First-principles data

Calculations on a regular Si-Si bond with added H and NH2 near the interface of nitrided SiO2 on Si(001) (depth in Si = 1.2 Å, relative to interface 1) with HSE06 hybrid DFT (remark: one site in one model; this method missed its lab check) yield an A_iso(29Si) of the atom with the highest spin population, q = +1 of -138.6 MHz.